Calculated properties

| crystal | system | functional | remark | common logarithm of the rate constant of the forward reaction in s⁻¹ per site, at 200 °C and unit coverages | common logarithm of the rate constant of the forward reaction in s⁻¹ per site, at 300 °C and unit coverages | common logarithm of the rate constant of the forward reaction in s⁻¹ per site, at 400 °C and unit coverages | common logarithm of the rate constant of the back reaction in s⁻¹ per site, at 300 °C and unit coverages |
|---|---|---|---|---|---|---|---|
| reaction Al(CH3CH(CH2)CH3)3* + Co(tmeda)Cl2* → Al(CH3CH(CH2)CH3)3Cl* + Co(tmeda)Cl* on Al/Co-terminated CoAl(110) | tmeda: tetramethylethylenediamine | harmonic transition-state theory on r²SCAN+rVV10//rev-vdW-DF2 | the same calculation in rev-vdW-DF2 missed its lab check on barriers; the energy of spin polarization is rev-vdW-DF2's; may be too high, as its change with spin is borrowed; only an estimate, as no saddle converged; the slab's lower magnetic state isn't used | 9.9 | 9.8 | 9.7 | 6.3 |